DFT-r2SCAN predicts that FrLiAmO3 (Cmcm) has a volume per atom of 17.7 Å3/atom.
r2SCAN+rVV10 gives CdIn₂Po₄ (I-4, tetragonal) a volume per atom of 37.8 Å3/atom.